## Ni2InSn (Pmm2), neutral Sn vacancy (site 3 of 3), 24-atom cell
AM05 results
density of states within about 0.4 eV of the Fermi energy: 0.559 states/eV per atom

## RuWO5 (Pmma), P replacing O (PO) (next to 2 Ru), on 1 of 20 sublattice sites
PBEsol results
substitution energy: 4.32 eV

## Ti2GaC(11-20) slab (R-3m), t_film = 9.1 Å
LDA results
remark: doubtful: it includes the strain energy of another functional's geometry
surface energy per unit area: 2.73 J m⁻²

## V2Pd3 (Cmcm)
PBEsol results
enthalpy of formation: -0.21 eV/atom